Task: estimate the HISS result for a V_S–H complex near the a-HfO2/1L-WS2 interface (1.5 Å inside the WS2 monolayer, measured from interface 1) (remark: one site in one model; one charge is only metastable; the passivant doesn't stay bonded at the defect; its depth differs with its charge; the same calculation in HSE06 missed its lab check).
Answer: -1/-2 transition energy above the valence-band top of single-layer WS2 2.44 eV